Computed values

crystal; system; functional; remark; result
glassy titanium zirconium aluminum oxide (Ti0.6Zr0.25Al0.15O1.925); -; r2SCAN+rVV10; a learned potential made the glass; mass per unit volume 4.31 g/cm³
glassy hafnium tantalum oxide (Hf0.69Ta0.31O2.155); -; r2SCAN+rVV10; "a learned potential made the glass; this method failed its lab check; its conductivities tend to be low"; k_AF (T = 600 K) 0.977 W/m·K
glassy zirconium lanthanum aluminum niobium oxide (Zr0.37La0.31Al0.25Nb0.07O1.755); -; r2SCAN+rVV10; a learned potential made the glass; "electronic dielectric constant 4.10; relative permittivity ε_r (static) 20.2"
glassy La-doped Al2O3 (13 cation % La); -; r2SCAN+rVV10; a learned potential made the glass; "c_v (harmonic, 500 K) 0.804 kJ/(kg K); c_v (harmonic, 600 K) 0.844 kJ/(kg K)"
glassy Ge-Te-Ga (33 at.% Te and 30 at.% Ga, balance Ge); -; r2SCAN+rVV10; a learned potential made the glass; "density (d) 5.364 g/cm³; modulus of elasticity 51.417 GPa; mean coordination number (MCN) 3.577; average distance between bonded atoms 2.588 angstrom; formation energy E_f -0.062 eV per atom"
glassy silicon sodium oxide (Si0.66Na0.34O1.49); -; r2SCAN+rVV10; a learned potential made the glass; "electronic dielectric constant 2.20; relative permittivity ε_r (static) 5.59"
amorphous Si33H28N28C11 at 2.725 g/cm³; -; r2SCAN+rVV10; "a learned potential made the glass; this method failed its lab check; its conductivities tend to be low"; "k_AF (T = 300 K) 1.13 W/m·K; thermal diffusivity κ/(ρc) at 300 K 0.523 mm²/s"
amorphous As39Ge30Te31; -; r2SCAN+rVV10; a learned potential made the glass; "c_v (harmonic, 500 K) 0.271 kJ/(kg K); c_v (harmonic, 600 K) 0.272 kJ/(kg K)"
amorphous Hf56Si26La18 oxide; -; r2SCAN+rVV10; "a learned potential made the glass; this method failed its lab check; its conductivities tend to be low"; "k_AF (T = 300 K) 0.670 W/m·K; thermal diffusivity κ/(ρc) at 300 K 0.296 mm²/s"
amorphous Ta2O5; Co on Ta's site, mean over sites; DFT-HSE06; "this method failed its lab check; a learned potential made the glass; only 2 of 6 sites gave a value"; "effective electron–electron correlation energy U (charge state -2) 1.18 eV; effective electron–electron correlation energy U (charge state -3) 2.54 eV"
a-SiO2-Al2O3-TiO2 (molar ratio 75:8.7:16.3); -; r2SCAN+rVV10; a learned potential made the glass; "density (d) 2.422 g/cm³; modulus of elasticity 68.056 GPa; mean coordination of the cations 4.124; average distance between bonded atoms 1.681 angstrom; formation energy E_f -3.014 eV per atom"
amorphous In30Al28Sn24Zn18 oxide; -; DFT-r2SCAN; a learned potential made the glass; DC dielectric constant 13.917
glassy indium aluminum zinc oxide (In0.8Al0.13Zn0.07O1.465); -; r2SCAN+rVV10; a learned potential made the glass; "site-averaged Al Born charge 2.82 e; site-averaged In Born charge 3.25 e; site-averaged O Born charge -2.13 e; site-averaged Zn Born charge 2.18 e"
glassy zinc silicon gallium oxide (Zn0.66Si0.22Ga0.12O1.28); -; r2SCAN+rVV10; "a learned potential made the glass; this method failed its lab check; its conductivities tend to be low"; "k_AF (T = 100 K) 0.421 W/m·K; k_AF (T = 150 K) 0.532 W/m·K; k_AF (T = 200 K) 0.602 W/m·K; k_AF (T = 250 K) 0.649 W/m·K; k_AF (T = 400 K) 0.725 W/m·K; k_AF (T = 500 K) 0.749 W/m·K"
glassy S-Si-In-As (13 at.% Si, 10 at.% In and 6 at.% As, balance S); -; r2SCAN+rVV10; a learned potential made the glass; "density (d) 2.648 g/cm³; modulus of elasticity 14.740 GPa; mean coordination number (MCN) 2.717; average distance between bonded atoms 2.284 angstrom; formation energy E_f -0.375 eV per atom"
glassy Se-As-Ga-Sb (24 at.% As, 14 at.% Ga and 14 at.% Sb, balance Se); -; r2SCAN+rVV10; a learned potential made the glass; "electronic dielectric constant 9.67; relative permittivity ε_r (static) 16.7"